| compound | case | functional | remark | preferred charge state in the p-type limit (Fermi level at the Al$_{0.25}$Ga$_{0.75}$N VBM) [e] | stable charge state at the CBM of Al$_{0.25}$Ga$_{0.75}$N [e] |
|---|---|---|---|---|---|
| H_i near the Si$_{3}$N$_{4}$/Al$_{0.25}$Ga$_{0.75}$N interfaces (polar faces of Al$_{0.25}$Ga$_{0.75}$N) | 3.6 Å into the Al0.25Ga0.75N from interface 1, the metal face, (0001), of Al0.25Ga0.75N against Si3N4, bonded to 1 N at charge +1, bonded to 1 Al + 2 Ga at charge -1 | r2SCAN meta-GGA | one site in one model; shallow levels aren't counted; its depth differs with its charge | 1 | -1 |